Simulation summary

Task: estimate the r2SCAN+rVV10 result for C12H14BiBr5N2 (#4).
Answer: density 2.80 g/cm³

Task: estimate the r2SCAN+U result for FeHf2F11 (#72).
Answer: density 5.52 g/cm³

As measured, Ag3Sn (Cu3Ti type (oP8), Pmmn) has a density of 9.93 g/cm³.
Q: What does r2SCAN give for Ag3Sn (Fm-3m) (remark: elastically unstable)?
A: The density is 9.67 g/cm³.

Q: What does r2SCAN give for GaSn3 (#63)?
A: The density is 6.67 g/cm³.

Q: What does r2SCAN give for LaIrAuGa2 (#129) (remark: elastically unstable)?
A: The density is 11.1 g/cm³.

Q: What does r2SCAN give for Nb3PtN (#63) (remark: elastically unstable)?
A: The density is 10.9 g/cm³.

Task: estimate the r2SCAN result for La3FeAl3Ge2 (#189).
Answer: density 5.73 g/cm³

Q: What does r2SCAN give for K3Na4Si3(BF4)F18 (#44)?
A: The density is 2.81 g/cm³.